Gd-doped wurtzite Al0.83Sc0.17N with Gd on 2.08% of cation sites, cell and ions relaxed to zero stress, single Al39Sc8GdN48 SQS cell
functional: DFT-r2SCAN
remark: the same calculation in r2SCAN+rVV10 missed its lab check
kt²: 11.2 %

[Pd(H2O)4]²⁺ + C3H3N2⁻ = [Pd(C3H4N2)(OH)(H2O)2]⁺ + H2O (aqueous), ligand, in any protonation state: pyrazole
functional: ωB97M-V/SMD//B3LYP-D4 with 12 explicit outer waters plus a DLPNO-CCSD(T) correction found without them
remark: the same calculation in ωB97M-V/SMD missed its lab check; the method's mean absolute error on like measurements is 2.3 log units; a structure keeps a stray imaginary mode
base-10 logarithm of the binding constant K at 25 °C: 21.8

gaseous Co(C2Me2)(CO)(NO), name: (2-butyne)(carbonyl)(nitrosyl)cobalt
functional: ωB97X-D3(BJ)
q_Hirshfeld(Co): 0.07 e
Hirshfeld charge on the 2-butyne ligand: 0.04 e
Hirshfeld charge on the CO ligand: 0.02 e
Hirshfeld charge on the nitrosyl ligand: -0.13 e

near-interface Ge dangling-bond defect backed by one Ge and two O in GeO2 on Ge(001) (model 2), 1.1 Å into the amorphous GeO2 from interface 1, total charge 0, reaction: Ge• + HF → Ge-F + H
functional: RPBE
remark: one path at one site in one model; a route with other bond changes is lower; an end point may not be fully relaxed; more than one step, with one saddle converged; the path dips below its start; not checked against measurements
E_a,fwd: 1.76 eV